Calculated properties

## amorphous Si3N4 with 4.3 NH2 and 4.3 NH per nm², reaction N-H* + Hf(NMe2)4 → N-Hf(NMe2)3* + HNMe2 (first ligand exchange), cell cross-section 1.16 nm² parallel to the surface
rev-vdW-DF2//r2SCAN+rVV10 results
remark: not checked against measurements; its edge-sharing tetrahedra may be unusually reactive; one patch of a glass that a learned potential made
reaction energy from separated reactants to separated products: -0.62 eV
reaction energy excluding product desorption (separated reactants to adsorbed products): -1.15 eV
desorption energy of the gaseous product: 0.54 eV

## O2 on O-precovered W(110) (half monolayer, threefold hollows, 2×1 periodicity), adsorbed without dissociation, 0.88/nm²
r2SCAN+rVV10 results
remark: a lower site may have been missed; at best metastable, as a reacted form is lower in r2SCAN+rVV10
total Bader charge summed over the adsorbate atoms, net of nuclear charge: -1.15 e
work function change upon adsorption: 0.37 eV
magnitude of the net Hirshfeld spin moment on the adsorbate: 0.00 μ_B

## Pca2_1 ZrO2 (101) slab in vacuum (8 cation layers), polar along c, each face carrying 3 HF per 37 Å² surface cell
one-shot HSE06 on r2SCAN+rVV10 orbitals and geometries results
remark: not checked against measurements; includes the effect of the field from its faces' net charge; it may have no barrier to the lower form; only metastable
surface excess energy per unit area relative to the parent crystal and gaseous HF at 0 K, averaged over both sides: -0.628 J/m²
relative energy ΔE taking the bulk m-phase (P21/c) and isolated HF at 0 K as zero: -119.3 meV per cation
total-energy change on adsorption per HF added to the pristine slab (negative if stabilizing): -1.858 eV

## HCl on bare beta-Mo2N(001), coverage 0.69 per nm², reacted: split into Cl (on Mo) and H (on Mo), 1 Cl-H bond opened
r2SCAN+rVV10 results
remark: this method missed its lab check; the surface is metastable, as it has a lower form; other products may be lower
reactive adsorption energy relative to the gas-phase molecule (negative = exothermic): -2.68 eV

## H-terminated Si(100)-(2×1) (one H per dimer atom), band of the symmetric C-H stretch of CH3 bonded to N (4 modes per cell) at the reacting site after the step Si-H* + HfCp(NMe2)3 → Si-Hf(C5H5)(NMe2)2* + HNMe2, cell covering 1.2 square nanometres
PBEsol results
remark: the product may have lower forms
average bond length for the stretching mode: 1.111 Å

## surface-hydroxylated (0001) α-Al2O3 (areal density of bridging OH = 15.3 nm⁻²), B atom (bonded to 3 Cl, and to O of the surface) of intact adsorbed BCl3, surface coverage 0.73 nm⁻²
HSE06 ΔSCF on r2SCAN+rVV10 geometries results
remark: its lab check passed, but had no case like this; a bond of the surface opens
B 1s BE (vs. E_vac of the adsorbate-free surface, one-point calibration to experiment): 197.31 eV

## dissociative electron attachment to gas-phase CHFClI yielding H⁻ and CFClI
B2GP-PLYP-D3(BJ)//ωB97X-D3(BJ) results
remark: not checked against measurements
0 K thermochemical limit for the reaction: 3.46 eV

## amorphous In-Ga-O with In:Ga = 1:1, In atom (bonded to 6 O; 2.62 Å from the defect) at interstitial H (charge +1; as a hydroxyl; nearest metals Ga at 2.4 Å, In at 2.6 Å, Ga at 2.9 Å, In at 3.0 Å and In at 3.2 Å)
r2SCAN results
remark: not checked against measurements; a learned potential made the glass; without the cell's charged background, about 0.2 eV higher per unit of positive charge; with the core hole its sign may differ
In 1s binding energy shift in the initial-state approximation, relative to the In mean in the pristine film: 0.37 eV
In 1s BE shift (initial state only, same atom, defective minus pristine): 0.43 eV

## wurtzite-structure AlN with an overall cation-site In fraction of 25% and the dopants placed only in every other basal plane, stress-free Al36In12N48 supercell, coherent polarization reversal via the layered hexagonal structure
LDA results
remark: the same calculation in r2SCAN+rVV10 missed its lab check; real films switch at far lower fields
intrinsic coercive field from max. dE/dP along the path, forward switching: 38.7 MV/cm
intrinsic coercive field from the maximum slope of the switching path, backward: 38.6 MV/cm

## amorphous InGaZnO4 of low density (5.53 g/cm³), Ga atom (bonded to 5 O at 1.83 to 2.04 Å), defect-free, quenched sample 7
HSE06 on r2SCAN geometries results
remark: such values missed their lab check; a learned potential made the glass
⁷¹Ga QCC (C_Q): 14.2 MHz

## Si0.5Ge0.5(100)-(2×1) slab with every dimer atom bonded to a single F, etch step F2(g) → F (on a further Ge) + F (on its neighbour Ge and a further Ge), with the surface's Ge-Ge parted (the first reaction of F2 near the Si-Ge back bond of (*Ge)(*Si)SiF2; once the site has reacted with 1 F2), Si site starting with two Si–F bonds (1.59, 1.59 Å), one Si–Si bond (2.34 Å) and one Si–Ge bond (2.38 Å), 1.22 nm² periodic cell
r2SCAN+rVV10 results
remark: one random arrangement of the alloy; the saddle may be that of another motion
zero-point correction to the activation barrier from the adsorbed state: -0.02 eV
zero-point energy correction to the transition-state energy, relative to the separated reactants: 0.01 eV

## amorphous SiO2 with 4.1 Si-CH3 groups/nm², O atom (in C3H6O2; bonded to H and C; donating an H bond to O) of reacted EtCOOH (turned into C4H9O2 (with CH3 from the slab, on Si)), surface coverage 0.69 nm⁻²
HSE06 ΔSCF on r2SCAN+rVV10 geometries results
remark: its lab check passed, but had no case like this; one small patch, and a learned potential made the glass; other products may be lower
O 1s BE (vs. E_vac of the adsorbate-free surface, one-point calibration to experiment): 537.91 eV
binding energy offset of the oxygen 1s photoemission peak from the substrate's own peak: 0.63 eV

## O vacancy holding two H in amorphous In-Ga-Zn oxide (In:Ga:Zn = 4:2:3), site mean
HISS results
remark: a learned potential made the glass; not checked against measurements
energy change per H on filling the vacancy from H2 gas (negative if energy is released), charge state 0 when empty and 0 when filled, EF = EC: 0.11 eV
energy change per H on filling the vacancy from H2 gas (negative if energy is released), charge state +2 when empty and 0 when filled, EF = EC: -0.07 eV

## gaseous Sn(dmamp)2, name: bis(1-dimethylamino-2-methyl-2-propoxo)tin
ωB97X-D3(BJ) results
θ_max(N–Sn–O): 86 °
angle O-Sn-O: 97 °

## O vacancy holding one H in amorphous In-Ga oxide (In:Ga = 2:1), site mean
HSE06 (relaxed in HSE06) results
remark: a learned potential made the glass; not checked against measurements; leaves out levels buried in the valence band, so may be too shallow; some of its traps are shallow in r2SCAN, and may ionise in a larger cell
occupied Kohn–Sham defect level relative to the CBM, q = -1: -0.81 eV

## orthorhombic TaCoB2 in No. 62, structure optimized with r2SCAN, axes chosen so that c > a > b
r2SCAN + Boltzmann transport with a constant relaxation time results
remark: this method missed its lab check on Hall coefficients for a constant mean free path; a component's sign depends on the scattering that is assumed
ordinary RH at 295 K (H ∥ a, low-field limit, negative if electron-like): 4.71 ×10⁻¹⁰ m³/C
ordinary Hall effect (OHE) coefficient in a weak b-axis magnetic field at 295 K (negative for electrons): 2.49 ×10⁻¹⁰ m³/C
low-field ordinary Hall coefficient RH at 295 K for B ∥ c: -1.52 ×10⁻¹⁰ m³/C
directionally averaged low-field Hall coefficient R0 at T = 295 K: 1.89 ×10⁻¹⁰ m³/C

## Al7BN8 in Cm, H on N's site, an ordered alloy, on the 2a site with 1 B + 3 Al neighbours at a mean 1.83 Å
r2SCAN with HSE06 band edges results
most positive stable charge state: 2 e

## thermal atomic layer deposition of Mo on Mo(110) using MoBr4, O2 and NH3, pulsed in that order, doses: 10 Pa for 2 s then 100 Pa for 10 s then 100 Pa for 10 s, with 5 s purges
a mean-field microkinetic model on optB88-vdW//rev-vdW-DF2 (worse than guessing on published processes) results
remark: this model missed its lab check; saturation is unsure, as dense layers rebuild the surface; no growth of Mo, with solid MoO2 favoured; that may be false, as this functional puts deposition too far uphill
net Mo loading per cycle at T = 100 °C: 0.00 atoms/nm²
net Mo loading per cycle at T = 200 °C: 0.00 atoms/nm²
net Mo loading per cycle at T = 300 °C: 0.00 atoms/nm²
net Mo loading per cycle at T = 400 °C: 0.00 atoms/nm²

## amorphous HfO2 with 6.7 OH per 100 Å² of surface, reaction O-H* + Hf(OtBu)4 → O-Hf(OtBu)3* + tBuOH (Hf(OtBu)4 = tetrakis(tert-butoxo)hafnium) at a full inhibitor layer of aniline (bound by aniline + OH* → C6H6N* + H2O; 4.2 per nm²), less one molecule per cell,, cell footprint 1.19 nm²
optB88-vdW//r2SCAN+rVV10 results
remark: not checked against measurements; a surface atom is drawn up, over an unknown barrier; an unconfirmed saddle; crowded by its periodic images; one patch of a glass that a learned potential made
activation energy Ea referenced to the adsorbed state: 1.42 eV

## OSG (SiCOH) with one methyl group per three Si atoms (modeled as Si30C10O55H30), reaction Si-O + NH3 → Si-NH2 + H-O of one molecule with one Si-O bond, attack on Si bonded to 4 O, cleaving one typical 1.62 Å bond to O that bridges 2 Si at 137°
rev-vdW-DF2 on r2SCAN+rVV10 geometries results
remark: not checked against measurements; the glass is a bond-switching model
relative energy ΔE of the reactant complex (free gas + empty glass = 0): -0.22 eV

## pristine Rh(111) surface, reaction AlCl3 → AlCl2* + Cl* (dissociative adsorption), cell cross-section 0.99 nm² parallel to the surface
RPBE//r2SCAN+rVV10 results
remark: r2SCAN+rVV10 missed its lab check on barriers; its electronic state is in doubt; r2SCAN+rVV10's magnetism here may be an artefact
Ea (relative to the adsorbed state): 0.16 eV
relative energy of the transition state (zero = separated reactants): -0.74 eV
backward reaction barrier: 0.11 eV

## fluorine substituting for oxygen in amorphous indium gallium zinc oxide (In:Ga:Zn = 2:3:1), mean over sites, Fermi level at the conduction band minimum, against ½F2 and ½O2
HSE06 results
remark: a learned potential made the glass; not checked against measurements; some of its traps are shallow in r2SCAN, and may ionise in a larger cell
formation energy in charge state -1: 0.65 eV

## bare Ru(0001) surface, Ru atom (in C9H10O3Ru; bonded to 4 C and O, and to 2 Ru of the surface) of reacted tricarbonyl(2,3-dimethylbutadiene)ruthenium (split into C8H10O2Ru (on Ru) and CO (on Ru)), surface coverage 0.99 nm⁻²
RPBE ΔSCF on r2SCAN+rVV10 geometries results
remark: its lab check passed, but had no case like this; other products may be lower; less sure for a transition metal in a compound
EB(Ru 3d5/2) (EF = 0, calibrated to one experimental line): 280.21 eV
binding energy offset of the ruthenium 3d5/2 photoemission peak from the substrate's own peak: 0.22 eV

## amorphous HfO2/amorphous SiO2 stack sandwiched between TiN(001) electrodes with 1.7 additional oxygen atoms/nm², Ti atom (bonded to 5 N at 2.00 to 2.14 Å and 1 H at 2.22 Å; bonded to the added H; in the electrode's outer plane against the amorphous HfO2) at H on O's site (2.1 Å into the amorphous HfO2 from the electrode's outer plane) in a stack
PBEsol ΔSCF on r2SCAN geometries results
remark: atoms' shifts narrowly missed their lab check; one small model of the interface
EB(Ti 2p3/2) relative to EF, calibrated to one measured peak: 455.58 eV
Ti 2p XPS peak shift on the binding-energy scale, measured from the mean position inside the defect-free electrode: 0.00 eV
Ti 2p initial-state shift with respect to the average binding energy in the electrode interior of the defect-free stack: 0.03 eV
final-state contribution to the Ti 2p core-level shift relative to the mean line inside the electrode without the defect: -0.03 eV

## Cu2O(100) with 5.6 bridging OH per nm² (a model of copper's native oxide), reaction O-H* + RuCpEt(CO)2 → O-Ru(C5H5)(CO)2* + C2H6 (RuCpEt(CO)2 = dicarbonyl(cyclopentadienyl)(ethyl)ruthenium), 1.43 nm² cell
r2SCAN+rVV10 results
remark: not checked against measurements
ΔE, separated reactants → adsorbed products: -0.83 eV
reaction energy from the separated reactants to the separated products: -0.68 eV
desorption energy of the gaseous by-product: 0.15 eV

## the reaction CH3OH* → CH2OH* + H* on Al/Ir-terminated IrAl(110)
harmonic transition-state theory on r2SCAN+rVV10//rev-vdW-DF2 results
remark: the same calculation in rev-vdW-DF2 missed its lab check on barriers
log10(kf/s⁻¹) at 200 °C: 5.3
log10(kf/s⁻¹) at 300 °C: 6.4
log10(kf/s⁻¹) at 400 °C: 7.2
base-10 logarithm of the per-site reverse rate constant in s⁻¹ at 300 °C and unit coverages: 2.3
log₁₀ of the surface reaction probability per collision from the gas phase at 300 °C: -2.6

## an extra Cu atom in amorphous SiBCN with 8% H, charge +2, mean over cells' lowest sites
r2SCAN results
remark: this method missed its lab check; the glass is a bond-switching model; the guest binds to a flaw of the glass in some cells; an electronic state is unsure
nearest-neighbour distance from Cu: 1.94 Å

## two-atom system of uncharged Ca and Rh in free space, in the lowest electronic state located
scalar-relativistic r2SCAN results
energy difference ΔE between the second-lowest and lowest electronic configurations found at a separation of 0.25 Å: 0.54 eV
energy difference ΔE between the second-lowest and lowest electronic configurations found at a separation of 0.3 Å: 0.17 eV
energy difference ΔE between the second-lowest and lowest electronic configurations found at a separation of 0.35 Å: 0.37 eV
energy difference ΔE between the second-lowest and lowest electronic configurations found at a separation of 0.4 Å: 0.71 eV
energy difference ΔE between the second-lowest and lowest electronic configurations found at a separation of 0.5 Å: 0.05 eV
energy difference ΔE between the second-lowest and lowest electronic configurations found at a separation of 0.6 Å: 0.79 eV

## exchange reaction Ga(CH3)3(g) + SiH2Cl2(g) → GaH(CH3)2(g) + SiHCl2CH3(g)
PBE0-D3(BJ)//ωB97X-D3(BJ) results
remark: not checked against measurements
molar reaction enthalpy ΔrH at T = 298 K: -28.1 kJ mol⁻¹

## C replacing one Se atom in isolated 1L puckered GeSe
dielectric-dependent range-separated hybrid r2SCAN results
remark: a charge is only barely stable
maximum stable charge state: 1 e
q_min (stable charge states): -2 e

## the 180° domain wall on (010) in polar orthorhombic (Pca21) Zr0.821Ti0.179O2, with the tetragonal pattern reversed and the polar layers in register, which is locally Pbca, one random arrangement of 168 sites
LDA on r2SCAN+rVV10 geometries results
remark: not checked against measurements
domain wall energy: -3 mJ/m²
mean barrier for the wall to move one step, held flat (with oxygen crossing the cation plane): 183 mJ/m²

## hexagonal Ti2AlN in No. 194, Al vacancy diffusion, diffusion of a constituent element
optB86b-vdW on r2SCAN geometries results
remark: the same calculation in r2SCAN missed its lab check; diffusion in real samples may be far faster
diffusion activation energy at the equilibrium vacancy concentration, bulk Al reference: 3.85 eV